{"compound": "orthorhombic LaY2Ir2PtZn3", "space_group": "No. 38", "method": "r²SCAN", "reflectance trough wavelength [nm]": 460, "reflectance R(λ_dip) [%]": 51}
{"compound": "orthorhombic Ir2AuZn4", "space_group": "No. 65", "method": "r²SCAN", "reflectance trough wavelength [nm]": 440, "reflectance R(λ_dip) [%]": 39}